First-principles data

Within DFT-HSE06, Nb_{Pt} in PtTe2 (platinum ditelluride) (space group P-3m1, #164) (Nb doping level: 11.1%) is found to have a mean density of states in a window of roughly ±0.4 eV centred on E_F of 0.282 states/eV per atom.
Within DFT-HSE06, neutral B_{i} in Sc3InHf2N6 (space group Pm, #6) (calculated in a cell of 24 atoms) is found to have a mean density of states in a window of roughly ±0.4 eV centred on E_F of 0.143 states/eV per atom.
Neutral v_{C} (next to 6 Ti) in Ti3WAl2C2 (space group P3m1, #156) (32-atom supercell, elemental reference states) was studied in AM05 (remark: doubtful: it includes the strain energy of another functional's geometry), where its energy of formation equals 3.03 eV.
Sc6CuTe2 (space group P-62m, #189) was studied in DFT (LDA), where its mean density of states in a window of roughly ±0.4 eV centred on E_F equals 1.188 states/eV per atom.